Simulation summary

- SrGa6 (P4/mmm, tetragonal): DFT-r2SCAN CIELAB lightness L* 84, CIE a* 1, CIELAB b* 3, chroma C* 3
- Ni2AuGa2 (P4/mbm): DFT-r2SCAN CIELAB lightness L* 78, CIE a* -5, CIELAB b* 4, chroma C* 6
- NiIrTe6 (R-3, rhombohedral): DFT-r2SCAN CIELAB lightness L* 83, CIE a* 1, CIELAB b* 4, chroma C* 4
- Sc3Ir2Zn3 (P-62m, hexagonal): DFT-r2SCAN CIELAB lightness L* 79, CIE a* 4, CIELAB b* 2, chroma C* 5
- 312 MAX phase Ti3SnC2: DFT-r2SCAN CIELAB lightness L* 75, CIE a* -1, CIELAB b* 1, chroma C* 2
- Mg2RhCu2 (R-3m, rhombohedral): DFT-r2SCAN CIELAB lightness L* 83, CIE a* 0.00, CIELAB b* 10, chroma C* 10
- Cu3Ru4O12 (Im-3, cubic): r2SCAN+U CIELAB lightness L* 62, CIE a* 2, CIELAB b* -5, chroma C* 5
- Y3PtTe (P21/m, monoclinic): r2SCAN+rVV10 CIELAB lightness L* 72, CIE a* -4, CIELAB b* 13, chroma C* 13
- Sr4HgTl3 (I4/mmm, tetragonal): DFT-r2SCAN CIELAB lightness L* 81, CIE a* 11, CIELAB b* -1, chroma C* 11
- Ba2Au6InSi (R-3m, rhombohedral): DFT-r2SCAN CIELAB lightness L* 80, CIE a* 2, CIELAB b* 8, chroma C* 8
- Ta2FeNi9 (P4/mmm): DFT-r2SCAN CIELAB lightness L* 83, CIE a* 0.00, CIELAB b* 0.00, chroma C* 0.00
- MgAu4Al3 (I4/mmm, tetragonal): DFT-r2SCAN CIELAB lightness L* 92, CIE a* 0.00, CIELAB b* -1, chroma C* 1
- NiRhCuGe (F-43m, cubic): DFT-r2SCAN CIELAB lightness L* 74, CIE a* 4, CIELAB b* 0.00, chroma C* 4
- SrCa2Zn2Si2 (R-3m, rhombohedral): r2SCAN+rVV10 CIELAB lightness L* 75, CIE a* -2, CIELAB b* 3, chroma C* 4
- Y3ScMg12 (P4/mmm, tetragonal): DFT-r2SCAN CIELAB lightness L* 77, CIE a* 4, CIELAB b* 5, chroma C* 6
- LaPtSi3 (I4mm): DFT-r2SCAN CIELAB lightness L* 78, CIE a* -1, CIELAB b* 0.00, chroma C* 1
- La2Al3Ge (P-6m2, hexagonal): DFT-r2SCAN CIELAB lightness L* 78, CIE a* -3, CIELAB b* 6, chroma C* 7
- La3Pt4Au2 (C2/m, monoclinic): DFT-r2SCAN CIELAB lightness L* 75, CIE a* -1, CIELAB b* 0.00, chroma C* 1
- Pd3ScO6 (Cmmm, orthorhombic): DFT-r2SCAN CIELAB lightness L* 70, CIE a* -3, CIELAB b* 4, chroma C* 5
- Ti2RuS4 (C2/m, monoclinic): DFT-r2SCAN CIELAB lightness L* 70, CIE a* 2, CIELAB b* 5, chroma C* 5
- BaAu2Si2 (I4/mmm, tetragonal): DFT-r2SCAN CIELAB lightness L* 74, CIE a* -3, CIELAB b* -1, chroma C* 3
- Pd5BiAs (P4/mmm, tetragonal): DFT-r2SCAN CIELAB lightness L* 81, CIE a* -1, CIELAB b* 6, chroma C* 6
- NbPd12Al3 (P4/mmm, tetragonal): DFT-r2SCAN CIELAB lightness L* 84, CIE a* -1, CIELAB b* 4, chroma C* 4
- BaCa2Zn3 (P4/mmm, tetragonal): DFT-r2SCAN CIELAB lightness L* 81, CIE a* 6, CIELAB b* 4, chroma C* 7